## CaSb (space group R3m), (11-20) surface, 7.2 Å film
HSE06 results
computed band-gap energy: 0.32 eV

## monoclinic Ga2Co3Ge2 (space group #12)
PBEsol results
remark: doubtful: it relaxed to a cell whose proportions differ from the given one's by over 8%
V/N: 12.8 A^3/atom